Ta6Cu4Ga3 (Pnma) by r2SCAN meta-GGA => RMS Fermi velocity v$_{F}$,rms 1.70 10⁵ m/s